monoclinic Rb4RuO4 (C2/m, #12) by MACE-MPA-0 (machine-learned potential) -> G_VRH 12.83 GPa, isotropic Young's modulus in the Voigt–Reuss–Hill (VRH) scheme 32.97 GPa, Hill-averaged Poisson ratio 0.285, longitudinal sound velocity vl (polycrystalline) 3.195 km/s, polycrystalline transverse sound velocity 1.752 km/s, θD from the mean sound velocity 206.4 K
tetragonal Sr2PdLiN (P4/mmm, #123) by PET-MAD-S 1.6 (machine-learned potential) -> G_VRH 32.43 GPa, isotropic Young's modulus in the Voigt–Reuss–Hill (VRH) scheme 79.66 GPa, elastic constant C11 110.9 GPa, elastic constant C12 30.31 GPa, elastic constant C13 19.20 GPa, elastic constant C33 85.77 GPa
BaSr3Mg2As2P2 (Cm) by PET-OMAD-S (machine-learned potential) -> G_VRH 24.69 GPa, isotropic Young's modulus in the Voigt–Reuss–Hill (VRH) scheme 61.69 GPa, maximum zone-centre phonon frequency ω_max of the modelled cell 307.3 cm⁻¹, ΔE_mix vs. Cm BaSr3Mg2As4 and Cm BaSr3Mg2P4 -6.910 meV/atom, Hill-averaged Poisson ratio 0.249, longitudinal sound velocity vl (polycrystalline) 4.352 km/s
orthorhombic La2OTe2 (Ibam, #72) by PBEsol -> G_VRH 23.59 GPa, isotropic Young's modulus in the Voigt–Reuss–Hill (VRH) scheme 62.96 GPa, Hill-averaged Poisson ratio 0.335, longitudinal sound velocity vl (polycrystalline) 3.763 km/s, polycrystalline transverse sound velocity 1.876 km/s, θD from the mean sound velocity 208.4 K
trigonal SrCa2F6 (P-31m, #162) by vdW-DF3-opt2 -> G_VRH 22.80 GPa, isotropic Young's modulus in the Voigt–Reuss–Hill (VRH) scheme 59.91 GPa, elastic constant C11 102.2 GPa, elastic constant C12 51.73 GPa, elastic constant C13 45.79 GPa
tetragonal CuSnAs2 (I-42d, #122) by SevenNet-0 (machine-learned potential) -> G_VRH 8.17 GPa, isotropic Young's modulus in the Voigt–Reuss–Hill (VRH) scheme 23.40 GPa, elastic constant C11 65.04 GPa, elastic constant C12 53.73 GPa, elastic constant C13 53.77 GPa, elastic constant C33 68.72 GPa
tetragonal Ga2AlP2As (I-4m2, #119) by GFN1-xTB (tight binding) -> G_VRH 35.27 GPa, isotropic Young's modulus in the Voigt–Reuss–Hill (VRH) scheme 89.66 GPa, elastic constant C11 119.5 GPa, elastic constant C12 28.95 GPa, elastic constant C13 48.83 GPa, elastic constant C33 95.18 GPa
CaHfIrAl (F-43m) by PET-MAD-S 1.6 (machine-learned potential) -> G_VRH 50.11 GPa, isotropic Young's modulus in the Voigt–Reuss–Hill (VRH) scheme 131.3 GPa, elastic constant C11 179.0 GPa, elastic constant C12 82.89 GPa, elastic constant C44 51.55 GPa, Hill-averaged Poisson ratio 0.310
cubic MgScCu4 (F-43m, #216) by PET-OMat-S (machine-learned potential) -> G_VRH 43.78 GPa, isotropic Young's modulus in the Voigt–Reuss–Hill (VRH) scheme 114.1 GPa, elastic constant C11 143.8 GPa, elastic constant C12 73.18 GPa, elastic constant C44 50.57 GPa, Hill-averaged Poisson ratio 0.303
rhombohedral Mg2Sc2Ag3 (R-3m, #166) by PET-MAD-S 1.6 (machine-learned potential) -> G_VRH 13.19 GPa, isotropic Young's modulus in the Voigt–Reuss–Hill (VRH) scheme 36.68 GPa, elastic constant C11 93.35 GPa, elastic constant C12 74.21 GPa, elastic constant C13 30.82 GPa, elastic constant C33 68.51 GPa
Cu2SiSe3 (Imm2) by PET-OMAD-S (machine-learned potential) -> G_VRH 27.51 GPa, isotropic Young's modulus in the Voigt–Reuss–Hill (VRH) scheme 73.34 GPa, Hill-averaged Poisson ratio 0.333, longitudinal sound velocity vl (polycrystalline) 4.532 km/s, polycrystalline transverse sound velocity 2.269 km/s, θD from the mean sound velocity 277.7 K
orthorhombic BaYAgTe3 (Cmcm, #63) by PBEsol -> G_VRH 19.77 GPa, isotropic Young's modulus in the Voigt–Reuss–Hill (VRH) scheme 50.88 GPa, Hill-averaged Poisson ratio 0.287, longitudinal sound velocity vl (polycrystalline) 3.210 km/s, polycrystalline transverse sound velocity 1.756 km/s